Simulation summary

DFT (r2SCAN) run on Pd₃Zr₂Sc (P4/mmm, no. 123) finished: permittivity at 633 nm (ε1) = -9.3, permittivity at 633 nm (ε2) = 7.7
DFT (r2SCAN) run on GaCoHo (Pnma, no. 62) finished: elastic constant (C44) = 47.5 GPa, elastic constant (C55) = 52.1 GPa, elastic constant (C66) = 52.0 GPa
DFT (r2SCAN) run on Y₄SrSi₃O₁₃ (P6₃, no. 173) finished: hydrostatic bulk modulus = 140 GPa
DFT (r2SCAN) run on SbO2F (Pnna) finished: field gradient Vzz (Sb) = -24.5 ×10²¹ V/m², field gradient's asymmetry (Sb) = 0.49, quadrupole coupling size (Sb) = 322 MHz, highest NQR line (Sb) = 92.5 MHz, field gradient Vzz (O) = 11.6 ×10²¹ V/m², field gradient's asymmetry (O) = 0.86
DFT (r2SCAN) run on TiZr₆Sb₂ (P6̄2m, no. 189), Mössbauer hyperfine parameters of 121Sb finished: isomer shift against InSb (Sb) = 2.12 mm/s, quadrupole coupling (Sb) = -1.28 mm/s, field gradient Vzz (Sb) = 2.92 ×10²¹ V/m², field gradient's asymmetry (Sb) = 0.00
r2SCAN+U shifted to the HSE06 gap run on PbFe3(PO4)(SO4)(OH)6 (R3m) finished: refractive index at 589 nm (across c) = 1.90, refractive index at 589 nm (along c) = 1.93; vs expt.: refractive index 1.93 (corkite, at 589 nm, in the basal plane)
DFT (r2SCAN) run on Rh₂Mg₂Ge (P4/mbm, no. 127) finished: absorption of a small sphere in water (400 to 700 nm) = 20 μm²/μm³, absorption of a small sphere in water (700 to 1350 nm) = 6.1 μm²/μm³
r2SCAN+U run on Ca3LaMn2Ir2O12 (P1) finished: field gradient Vzz (La) = -10.3 ×10²¹ V/m², field gradient's asymmetry (La) = 0.71, quadrupole coupling size (La) = 51.4 MHz, highest NQR line (La) = 10.4 MHz
DFT (r2SCAN) run on Sr2Pt3Ge (R-3m) finished: interband ε2 (0.5 eV) = 76, interband ε2 (0.75 eV) = 50, interband ε2 (1 eV) = 34, interband ε2 (1.25 eV) = 26, interband ε2 (1.5 eV) = 16, interband ε2 (2 eV) = 13
DFT (r2SCAN) run on Ga₄Ag₄Sr₃ (Immm, no. 71) finished: nearest neighbours (Ga–Ga) = 2.54 Å, nearest neighbours (Ag–Ga) = 2.60 Å, nearest neighbours (Sr–Ag) = 3.39 Å, nearest neighbours (Sr–Ga) = 3.43 Å
DFT (r2SCAN) run on Rh₅Y₃Si₂ (P4/mbm, no. 127) finished: absorption of a small sphere in water (400 to 700 nm) = 21 μm²/μm³, absorption of a small sphere in water (700 to 1350 nm) = 5.6 μm²/μm³
r2SCAN+rVV10 run on C3H6CdO6 (C2/c) finished: electron mass within layers = 2.0 m_e, electron density of states mass = 2.2 m_e, effective density of conduction states at 300 K = 8.3e+19 per cm³, distance to the next conduction band = 0.00 eV, hole mass = 3.3 m_e, hole mass within layers = 2.2 m_e
r2SCAN+rVV10 run on C₈H₃Cl₃N₂O₂ (P1̄, no. 2) finished: energy above hull = 217 meV/atom, cohesive energy = 5.13 eV/atom, density = 1.91 g/cm³
r2SCAN+U run on CeH₂CP₂O₆ (C2/m, no. 12) finished: elastic constant (C44) = 30.1 GPa, elastic constant (C55) = 29.6 GPa, elastic constant (C66) = 19.8 GPa, elastic constant (C15) = -10.0 GPa, elastic constant (C25) = 3.1 GPa, elastic constant (C35) = 7.6 GPa
DFT (r2SCAN) run on Zr₂SiAsS₂ (P4̄m2, no. 115) finished: mean Bader basin volume (Zr) = 13.1 Å³, mean Bader basin volume (Si) = 16.6 Å³, mean Bader basin volume (As) = 19.8 Å³, mean Bader basin volume (S) = 21.7 Å³
r2SCAN+rVV10 run on HfSc₂Na₂Se₆ (C2/m, no. 12) finished: electron density of states mass = 1.8 m_e, effective density of conduction states at 300 K = 6e+19 per cm³, distance to the next conduction band = 0.22 eV, hole mass = 0.53 m_e, hole density of states mass = 1.3 m_e, effective density of valence states at 300 K = 3.7e+19 per cm³